Calculations on a neutral Ca vacancy (next to 6 Ge) in CaInGe in P63/mmc (36-atom cell, from the pure elements) with HSE06 (remark: doubtful: it includes the strain energy of another functional's geometry) yield a formation enthalpy of 2.5 eV.
Calculations on a neutral titanium vacancy (site 1 of 2) in InTi4GeC2 in P-6m2, hexagonal (32-atom cell, from the pure elements) with vdW-DF-C09 (remark: doubtful: it includes the strain energy of another functional's geometry) yield a formation enthalpy of 5.0 eV.
Calculations on a neutral Hf vacancy (site 1 of 3) in Hf2TiN2O3 in Amm2 (48-atom cell, from the pure elements) with r²SCAN+rVV10 yield a formation enthalpy of 13.4 eV.
Calculations on a neutral hafnium vacancy in Hf3ScN4 in Pm-3m, cubic (32-atom cell, from the pure elements) with HSE06 (remark: doubtful: it includes the strain energy of another functional's geometry) yield a formation enthalpy of 2.6 eV.
Calculations on a neutral aluminum-on-scandium antisite defect (next to 8 Al) in Al3AgSc4 in Pmmm, orthorhombic (32-atom cell, from the pure elements) with rev-vdW-DF2 (remark: doubtful: it includes the strain energy of another functional's geometry) yield a formation enthalpy of 0.8 eV.
Calculations on a neutral magnesium vacancy (site 4 of 5) in anti-B-sesquioxide-type magnesium nitride in C2/m, monoclinic (45-atom cell, Mg-rich) with HSE06 (remark: doubtful: it includes the strain energy of another functional's geometry) yield a formation enthalpy of 5.3 eV.
Calculations on a neutral aluminum vacancy (site 2 of 2) in AlLu3O6 in R-3, rhombohedral (40-atom cell, from the pure elements) with r²SCAN+D4 yield a formation enthalpy of 13.2 eV.
With SevenNet-0 (machine-learned potential), we obtain for a neutral carbon vacancy in Ge5Si2C in Cm, monoclinic (32-atom cell, from the pure elements) a formation enthalpy of -1.5 eV.